rVV10 predicts that V2MoSe6 [P-1] (P-1 configuration) has a formation energy per atom of -0.56 eV per atom.
PET-OMat-S (machine-learned potential) gives PdNi2CoIn2 [Cmmm] a formation energy per atom of 0.11 eV per atom.
HSE06 predicts that PtAg3Ga4 [R3] (remark: doubtful: it includes the strain energy of another functional's geometry) has a formation energy per atom of -0.17 eV per atom.
TM gives Ba3Sb2P [P-62m] a formation energy per atom of -1.04 eV per atom.
PBEsol gives Cu2ZnGeSTe3 [Aem2] a formation energy per atom of -0.18 eV per atom.
PBEsol predicts that WCo3 [P-6m2] has a formation energy per atom of 0.23 eV per atom.
LDA gives MoTi2C [Cmcm] (remark: doubtful: it includes the strain energy of another functional's geometry) a formation energy per atom of -0.33 eV per atom.
BEEF-vdW gives ZnPb3S4 [R-3m] (remark: doubtful: it includes the strain energy of another functional's geometry) a formation energy per atom of -0.55 eV per atom.
PBEsol predicts that Hf4MoN3 [P63/mmc] has a formation energy per atom of -1.41 eV per atom.
rVV10 gives Sn4H6Cl10Ge4 [P-1] a formation energy per atom of -0.47 eV per atom.
TM predicts that Sn6Si3C [I-4m2] (remark: doubtful: it includes the strain energy of another functional's geometry) has a formation energy per atom of 0.37 eV per atom.
r²SCAN predicts that TaWO5 [C2/c] has a formation energy per atom of -2.56 eV per atom.
HSE06 gives Na2LiCu3Ge6 [R32] (remark: doubtful: it includes the strain energy of another functional's geometry) a formation energy per atom of 0.18 eV per atom.
PBEsol predicts that Mg4Pd6SnPb [C2/m] has a formation energy per atom of -0.63 eV per atom.
r²SCAN+rVV10 gives Pb2ZnO2Cl2 [C2/m] a formation energy per atom of -1.51 eV per atom.
PBEsol gives In2NAs [P3m1] a formation energy per atom of 0.18 eV per atom.